Computed values

We ran r²SCAN on a (0001)-oriented surface of α-quartz GeO2 in P3121 (d_slab = 7.7 Å) and found that its calculated smallest direct gap is 3.190 eV. When bulk GeO2 (hexagonal, quartz type, P3121) is measured, the band gap is 6.6 eV.
We ran DFT-LDA on Li2Ga in Cmcm and found that its density of states within about 0.4 eV of the Fermi level is 0.252 states/eV per atom.